Compound, Space group, Case, Method, Remark, Result
Ga1 N1, -, "substitutional chlorine impurity at the nitrogen site (ClN), 5.56% Cl", PBEsol, doubtful, cell spin magnetic moment 0.216 μ_B; highest spin magnetic moment among all atomic sites 0.007 μ_B
C1 Ni1 O5, "P1, no. 1", "neutral oxygen self-interstitial (Oᵢ), 35-atom cell", LDA+U, -, highest spin magnetic moment among all atomic sites 1.674 μ_B